At the DFT (r2SCAN) level, F at the Σ5 (310)[001] symmetric tilt grain boundary in bcc Ta (one solute atom per 1.04 nm²) (remark: this method missed its lab check) shows an E_seg,min (from a bulk Ta interstitial site, negative if bound) of -1.05 eV.